DFT results

1. KLaGeF6 (P3): HSE elastic constant C13 18.64 GPa, elastic constant C33 100.3 GPa, elastic constant C44 17.75 GPa, Poisson's ratio (Hill average) 0.261, longitudinal speed of sound in a polycrystal 3.946 km/s, transverse speed of sound in a polycrystal 2.243 km/s